{"formula": "orthorhombic ZnCu2Y2", "sg": "Immm", "case": "(011)-oriented surface", "xc": "r2SCAN+rVV10", "surface energy [J m⁻²]": 1.34}
{"formula": "rhombohedral Rh4Hf3", "sg": "R-3", "case": "(4-3-11)-oriented surface", "xc": "r2SCAN meta-GGA", "surface energy [J m⁻²]": 2.07}